Ca2MgWO6 in P21/c by DFT (r2SCAN) => electronic permittivity by r2SCAN 4.09
Al4NiNd in Cmcm, orthorhombic by DFT (r2SCAN) => energy of formation -0.57 eV/atom